DFT results

Tl4CaO3 (space group R3m) / HSE06 / computed direct gap Eg^dir: 2.10 eV